First-principles data

AgCo7 [Fm-3m] by HSE → calculated band gap 0.0 eV
VSi5C6 [P3m1] by HSE → calculated band gap 0.0 eV
Pd2GeO6 [C2/m] by r2SCAN+rVV10 → calculated band gap 1.5 eV
ordered Hg0.375Zn0.625S0.625Se0.375 [P3m1], +2.4% equibiaxial strain in (0001) by MS-PBEl → calculated band gap 0.2 eV